Simulation summary

bilayer of GaSe-type Ga2SSe (S-Ga-Ga-Se from the bottom) on GaS in AbbA CbbC stacking, sites lettered from the bottom, anions in capitals, strained to a common lattice | rev-vdW-DF2 with spin-orbit coupling (remark: not checked against measurements) | VBM relative to the vacuum level above (at 0.14 of the way from Γ to K) -5.803 eV | fraction of the VBM state localized on layer 1 from the bottom 49 % | fraction of the VBM state localized on layer 2 from the bottom 51 % | conduction band minimum at Γ relative to the top vacuum level -4.005 eV | wavefunction weight on layer 1 from the bottom at the conduction band edge E_c 69 % | wavefunction weight on layer 2 from the bottom at the conduction band edge E_c 31 %
gas-phase dissociative ionization e⁻ + YH(NEtMe)2 → YH(NEtMe) + NEtMe⁺ (rearranged) + 2 e⁻ | PBE0-D3(BJ)//ωB97X-D3(BJ) (remark: not checked against measurements) | minimum energy thermochemically required for the reaction at 0 K 8.81 eV
InAl3P4 in P-43m, vanadium (V, which isn't a vacancy) on Al's site, an ordered alloy | DD-RSH-CAM (remark: this method missed its lab check) | highest stable charge state 0.00 e | minimum stable charge q_min -1 e
Au in Fm-3m, Se on Au's site at the coherent twin boundary on (111), relative to its site in the bulk | PBEsol on rescaled r²SCAN geometries (VASP) (remark: not checked against measurements; a lower structure may be missing) | site energy at 0.0 Å from the fault center (hexagonal stacking) -0.052 eV | E_site at d = 2.4 Å from the fault center (cubic layer) -0.051 eV
a-InZnO (In:Zn = 1:2), Zn atom (neighbours O at 1.92, 1.93 and 1.94 Å; H at 1.64 Å; nearest metal In at 2.92 Å; 1.64 Å from the defect) at an O vacancy holding one H (charge +1; as H on metal; the missing O was bonded to 2 In and 1 Zn; nearest metals Zn at 1.8 Å, In at 2.0 Å, In at 2.3 Å, In at 3.2 Å and Zn at 3.5 Å) | DFT-r2SCAN (remark: such values missed their lab check; a learned potential made the glass; the sign means little, as η is near 1) | zinc-67 quadrupolar coupling C_Q -10.1 MHz | quadrupolar asymmetry 0.99
wurtzite-structure GaN containing 8.33 at.% lithium and 16.7 at.% titanium relative to total cations, stress-free, one quasi-random Ga36Ti8Li4N48 cell | DFT (LDA) (remark: not checked against measurements) | a lattice parameter 3.179 angstrom | unit-cell parameter c 5.109 angstrom
initially adsorbate-free Mo(100) slab with F added at an areal density of 5.1 nm⁻², recoil ejection of Mo from the surface, kick along the outward normal to the Mo atom, which has 9 Mo-Mo and 1 Mo-F bonds to the surface and lies 1.48 Å below the highest atom, 0.79 nm² cell at 0 K | r²SCAN molecular dynamics (remark: this method missed its lab check on differences between elements' cohesive energies; r2SCAN probably overstates the slab's magnetism; it probably has to squeeze past another atom; from the kinematics of one elastic head-on hit from behind, so not a sputtering threshold) | He ion energy at which the maximum energy transfer equals the threshold recoil energy 44.9 eV | Ne ion energy at which the maximum energy transfer equals the threshold recoil energy 12.0 eV | Ar ion energy at which the maximum energy transfer equals the threshold recoil energy 8.32 eV | Kr ion energy at which the maximum energy transfer equals the threshold recoil energy 6.94 eV | Xe ion energy at which the maximum energy transfer equals the threshold recoil energy 7.08 eV | min. e-beam energy for threshold recoil 244 keV
amorphous indium gallium zinc oxide with an atomic ratio of In:Ga:Zn = 2:3:1, O atom (bonded to 1 In and 2 Ga; 2.55 Å from the defect) at an O vacancy with one H 5.5 Å away (charge +1; as H on metal; the missing O was bonded to 1 In and 2 Ga; the metals nearest to the vacant site are Ga at 1.8 Å, Ga at 2.1 Å, In at 2.3 Å, Ga at 2.8 Å and Ga at 3.3 Å) | DFT-r2SCAN (remark: such values missed their lab check; a learned potential made the glass) | nuclear quadrupole coupling constant C_Q of ¹⁷O -3.83 MHz | quadrupolar asymmetry 0.74
non-crystalline Ta2O5 carrying 4.7 OH per nm² of surface, reacted SiCl4 (split into Cl3Si (on O) and Cl (with no bond to the surface)), coverage 0.79 per nm² | r²SCAN on r²SCAN+rVV10 geometries (remark: one small patch, and a learned potential made the glass; the surface is metastable, as it has a lower form; other products may be lower) | change in vacuum level on adsorption (after minus before) 1.34 eV
m-HfO2, substitutional Al on the Hf site complexed with substitutional Al on the Hf site, net spin 1 μB at charge +1 and 0 μB at charge 0 | HSE06 + one-dimensional multiphonon theory (remark: the same atoms are lower as another defect; the host also self-traps holes; from an extrapolated curve; such values missed their lab check badly, and real capture can be far faster) | hole capture cross section by direct multiphonon emission at 450 K for the defect in charge state 0 4.5e-15 cm²
RuSi in Pm-3m, under a constant hydrostatic pressure of 4 GPa, in tension along [100], other stresses relaxed, stress and strain counted from the hydrostatic state | RPBE (remark: past the first instability in r2SCAN) | true axial stress σ_t under 8.8% tensile strain 26.3 GPa | true axial stress σ_t under 10% tensile strain 26.6 GPa | true axial stress σ_t under 12.5% tensile strain 25.8 GPa
Si vacancy with 3 added H atoms near the Si3N4/Si(001) interface, 1.2 Å into the Si from interface 1 | DFT-HSE06 (remark: one site in one model; shallow levels aren't counted; a nearby site is lower; a lower state of another sort isn't counted; includes a wider rearrangement of the stack; its depth differs with its charge) | stable charge state at the Si VBM 1 e | stable charge state at the Si CBM -1 e
HCl-treated α-cristobalite SiO2(101), 4.9 single silanols and 2.5 added HCl per nm², one impact of a neutral 25 eV Ar atom, incident along the normal, on a line that passes 1.64 Å from O 0.3 Å below the top and 1.97 Å from H at the top, slab at 0 K, at the moment of the greatest force on the projectile | DFT-r2SCAN (remark: not checked against measurements; one trajectory, not a mean) | relative potential energy (reference: substrate at rest, projectile far from the surface) 13.55 eV
a shorted capacitor of polar (Pca21) HfO2 (001) between RhAl(110) electrodes, 8 cation planes thick, CsCl-type RhAl strained to fit the film, abrupt single-domain model, polarization counted from cubic fluorite, polarized from bottom to top, with one O moved from the film's outermost layer into the electrode at the top interface, one per 79 Å², neutral cell, planes counted from the interface that the polarization points away from | r²SCAN+rVV10 (remark: not checked against measurements; an electrode reconstructed) | defect-induced band shift in cation layer 7 with respect to the Fermi level -0.18 eV | defect-induced band shift in cation layer 8 with respect to the Fermi level -0.16 eV
Si dangling bond (backed by two Si and one Ge) with Sb in place of the Si near the interface of SiO2 on Si0.5Ge0.5(001) strained to Si, 0.8 Å into the Si0.5Ge0.5 from interface 2 | DFT-r2SCAN (remark: one site in one model; shallow levels aren't counted) | defect charge q stable over the whole Si0.5Ge0.5 bandgap 0.00 e
amorphous indium gallium zinc oxide with an atomic ratio of In:Ga:Zn = 1:3:6, O atom (bonded to 3 Zn; 3.06 Å from the defect) at an O vacancy (charge +2; the missing O was bonded to 1 In and 3 Zn; nearest metals Zn at 2.0 Å, Zn at 2.0 Å, In at 2.4 Å, Zn at 2.5 Å and Zn at 2.9 Å) | DFT-r2SCAN (remark: such values missed their lab check; a learned potential made the glass) | nuclear quadrupole coupling constant C_Q of ¹⁷O 3.57 MHz | quadrupolar asymmetry 0.39